{"formula": "AlN(0001) partially F-terminated (0.75 F per top Al)", "case": "etch step *AlF + HF(g) → *AlF-F + H (on 1 N) (HF splitting its H-F bond), at a site with one Al that starts bonded to F at 1.67, N at 1.91, N at 1.93 and N at 1.93 Å, 1.00 nm² cell", "xc": "r2SCAN+rVV10", "remark": "the polar slab has an unscreened field; charges from the smooth valence density", "total Bader charge of the gas-derived atoms in the adsorbed product state [e]": -0.45}
{"formula": "Ti2AlN", "sg": "P63/mmc", "case": "V on Ti's site", "xc": "RPBE on r2SCAN geometries", "remark": "not checked against measurements", "heat of solution of vanadium (references: bulk V and bulk Ti) [eV]": 0.77}
{"formula": "Sn–N bond cleavage in SnF3-NHSn(OH)3 (a cluster model of an oxidized tin nitride surface) by HF2⁻ in aqueous solution", "case": "microsolvated by 3 extra waters, 1 mol/L etchant, metal binds the entering ligand first", "xc": "ωB97M-V/SMD//B3LYP-D4", "remark": "this method missed its lab check; the change with temperature is unreliable; the metal has fewer neighbors than in many solids, so may react far more easily than its film; the metal may hold too few waters; ωB97M-V's barriers on metals are below measured ones; forms with a further bridge, which can be much lower, were left out", "Gibbs free energy of activation ΔG‡ at 80 °C for the greatest climb from the reactants or any previously reached minimum [kJ mol⁻¹]": 109.5, "decadic logarithm of the Eyring–Polanyi rate per bond in s⁻¹ at 80 °C with etchant at 1 mol dm⁻³": -3.3}
{"formula": "Ru2Si", "sg": "No. 62", "case": "vacancy-N pair (V_Ru–N_i), V_Ru on 4c, nearest neighbor of the site Si at 2.45 Å", "xc": "RPBE + defect scattering theory", "remark": "not checked against measurements", "average residual resistivity per at.% over crystal directions, dilute limit [μΩ cm per at.%]": 51.2}
{"formula": "reaction Sn(CH3)(OH)2-OSn(OH)2CH3 + HCl (aqueous Sn–O cleavage, tin-oxo resist cluster model)", "case": "3 additional explicit water molecules, 1 M preassociated etchant, incoming ligand binds to the metal first", "xc": "ωB97M-V/C-PCM//B3LYP-D4", "remark": "this method missed its lab check; the vibrations don't confirm a saddle; the metal has fewer neighbors than in many solids, so may react far more easily than its film; the metal may hold too few waters; ωB97M-V's barriers on metals are below measured ones; forms with a further bridge, which can be much lower, were left out", "Gibbs free energy of activation ΔG‡ at 25 °C for the greatest climb from the reactants or any previously reached minimum [kJ mol⁻¹]": 19.0, "decadic logarithm of the Eyring–Polanyi rate per bond in s⁻¹ at 25 °C with the pre-formed etchant complex at 1 mol dm⁻³": 9.5}
{"formula": "4H-SiC", "case": "Mg-B pair (Mg_Si–B_C), 4H polytype, charge -2, spin 1/2, on the quasi-cubic site of C and the quasi-cubic site of Si, about C3v symmetry, nucleus: C with 4 Si at 1.86 to 1.92 Å, 2.95 Å from the atom with the most spin, mean of 3 alike", "xc": "PBEsol on HSE06 geometries", "¹³C isotropic hyperfine parameter a_iso [MHz]": 26.0, "dipolar part of the ¹³C hyperfine interaction, (A∥ − A_iso)/2 [MHz]": 3.92, "N↑ − N↓ in the atom's Voronoi cell [electrons]": 0.042}
{"formula": "SiO2 layer on Si0.75Ge0.25(110) strained to match silicon in-plane", "case": "Si dangling bond (backed by three Si, a centre of the Pb family) near the interface, 0.7 Å into the Si0.75Ge0.25 from interface 2, total charge 0, reaction: Si-H + H2O → Si-OH + H2", "xc": "r2SCAN + transition-state theory with a kT/h prefactor", "remark": "one path at one site in one model; the bonds that change differ from those named; the products have a lower arrangement; not checked against measurements", "decadic logarithm of the ZPVE-corrected rate constant of the reverse reaction in s⁻¹ at 125 °C": 0.5, "decadic logarithm of the ZPVE-corrected rate constant of the reverse reaction in s⁻¹ at 400 °C": 5.8}
{"formula": "Si0.5Ge0.5(100)-(2×1), with one Cl on each dimer atom", "case": "etch step (*Si)SiCl3 + Cl(g) → *Si• + SiCl4(g) (Cl• breaking the last Si-Si back bond; once the site has reacted with 2 Cl2), at a site where one Si atom starts bonded to Cl at 2.05, Cl at 2.06, Cl at 2.06, Si at 2.46 Å, 1.22 nm² cell", "xc": "r2SCAN+rVV10", "remark": "this method missed its lab check on barriers; includes the strain of a crowded layer; one random arrangement of the alloy; semilocal DFT tends to lower or remove radicals' barriers; without the halogen atom's spin-orbit coupling", "TS energy relative to separated reactants [eV]": 0.02}
{"formula": "RhCl3 adsorbed on Si-terminated MnP-type RhSi(011) (axes b < a < c) precovered with 7.6 Cl per nm²", "case": "1.58 nm² cell", "xc": "optB88-vdW//rev-vdW-DF2", "remark": "the same calculation in rev-vdW-DF2 missed its lab check on clean surfaces; the layer rearranges into a higher form than its reference, and a lower one may exist; an adsorbed state may be short-lived", "binding energy to the surface (negative if bound) [eV]": -2.56}
{"formula": "α-quartz GeO2", "case": "N-N pair (N_O–N_O), charge +1, C1 symmetry, local vibrational mode: the 2nd highest of 5, in a phonon gap", "xc": "r2SCAN", "fractional contribution to the mode kinetic energy from an O atom in the neighbourhood of the defect": 0.30, "fraction of the mode's kinetic energy on the other of the two defect N atoms": 0.25, "fractional contribution of one of the defect's two nitrogen atoms to the kinetic energy of the mode": 0.24, "kinetic energy distribution (KED) fraction for one germanium atom 1.96 Å from the defect's nitrogen": 0.04, "inclination to the c axis of the motion of the other atom of the defect's nitrogen pair [°]": 52}
{"formula": "reaction in water of the H2PO4⁻ anion with the silicon nitride model compound Si(NH2)F2-N(SiH3)2 to break the Si–N bond", "case": "plus 3 explicit H2O, etchant conc. 1 M, proceeding associatively", "xc": "ωB97M-V/SMD//B3LYP-D4", "remark": "this method missed its lab check; the change with temperature is unreliable; rough, as its top isn't a saddle; ωB97M-V's Si-N barriers are far below those from measured etch rates", "Gibbs free energy of activation ΔG‡ at 80 °C for the greatest climb from the reactants or any previously reached minimum [kJ mol⁻¹]": 40.6, "decadic logarithm of the Eyring–Polanyi rate per bond in s⁻¹ at 80 °C with etchant at 1 mol dm⁻³": 6.9, "Gibbs free energy of activation ΔG‡ at 160 °C for the greatest climb from the reactants or any previously reached minimum [kJ mol⁻¹]": 56.0, "decadic logarithm of the Eyring–Polanyi rate per bond in s⁻¹ at 160 °C with etchant at 1 mol dm⁻³": 6.2}
{"formula": "low-cristobalite SiO2(101) with 4.9 single silanol groups per square nanometre", "case": "reaction O-Mg(C5H5)* + O3 → O-Mg(C5H5O3)* (oxidant's insertion; following O-H* + MgCp2 → O-Mg(C5H5)* + CpH; the grafted Mg is bonded to one O and one OH of the surface), A = 1.63 nm² per surface cell", "xc": "r2SCAN+rVV10", "remark": "other bonds change too; the saddle covers only part of the step; the saddle may be that of another motion", "zero-point-energy correction to the energy barrier from the initial state of the path [eV]": -0.03, "ZPE correction to the transition state energy, referenced to the separated reactants [eV]": 0.07}